| crystal | symmetry | system | functional | remark | result |
|---|---|---|---|---|---|
| Pt2CuAl | P4/mmm | - | TM | - | atomic volume 13.6 Å³ per atom |
| AgAuCuVTe4 | P222 | - | HSE06 | - | theoretical minimum direct band gap 1.216 eV |
| Ti2PdIn | P4/mmm | - | PBEsol | - | atomic volume 16.6 Å³ per atom |
| KSmSe2 | R-3m | at 1 GPa | PBEsol | - | lowest optical-branch frequency at the BZ center (negative for an imaginary mode) 102.6 cm⁻¹ |
| Au2Sn | I4/mmm | - | PBEsol | without LO-TO splitting | highest optical phonon frequency at Γ 136 cm⁻¹ |
| SnSi7C8 | R3m | - | GFN1-xTB (tight binding) | - | electron effective mass m* 0.82 mₑ |
| Pb2CdSSe2 | Imm2 | - | mBEEF | - | formation enthalpy -0.51 eV/atom |
| IrCuZnAl | I-4m2 | - | optPBE-vdW | without LO-TO splitting | highest optical phonon frequency at Γ 279 cm⁻¹ |